Calculations on a thin (001)-oriented layer of TlCO2H (about 9 Å thick) with optB88-vdW yield an electron affinity of 3.5 eV.
With HSE06, we obtain for CaMgTaN3 [P21/m] a volume of 12 Å³ per atom.
Calculations on a (10-10)-oriented surface of hafnium nickel germanide (HfNi3Ge2) [#194] (3.5 Å film) with HSE06 yield a calculated band gap of 0.0 eV.
Calculations on the Ti-Co-Zn compound Ti5Co6Zn [#71] with r²SCAN yield a magnetic moment of 0.3 μB per atom.